Simulation summary

Si: silicon with 1 B and 1 H added, and 3 Si removed, structure d16d04 was studied in r2SCAN, where its energy relative to the initial configuration equals -0.55 eV.